HSE06 run on Tl2Pb2S3 in #15 finished: computed electronic band gap = 1.41 eV
HSE06 run on BaTlAsP6 in #11 finished: computed electronic band gap = 1.99 eV
HSE06 run on Mg2ZnP2 in #10 finished: computed electronic band gap = 1.26 eV
HSE06 run on NaAuSe in Fddd finished: computed electronic band gap = 2.63 eV
HSE06 run on HgSe2 in #12 finished: computed electronic band gap = 0.75 eV
r2SCAN+rVV10 run on CoMnS2 in #160 finished: computed electronic band gap = 0.71 eV
r2SCAN run on TiB2 in #141 finished: computed electronic band gap = 0.00 eV; vs observed: TiB2 (P6/mmm): band gap 0 eV (a metal, no gap)
r2SCAN+rVV10 run on Ag3TaS4 in Pmn21 finished: computed electronic band gap = 1.71 eV